First-principles data

Q: What does LAK on r²SCAN geometries give for an O atom (bonded to 1 In, 1 Ga and 1 Zn; 3.89 Å from the defect) at interstitial H (charge +1; as a hydroxyl; nearest metals Zn at 2.3 Å, Zn at 2.4 Å, In at 2.6 Å, Zn at 2.7 Å and Ga at 2.9 Å) in a-InGaZnO4 (low density, 4.75 g/cc) (remark: such values missed their lab check; a learned potential made the glass)?
A: The quadrupole coupling C_Q of ¹⁷O is -4.86 MHz.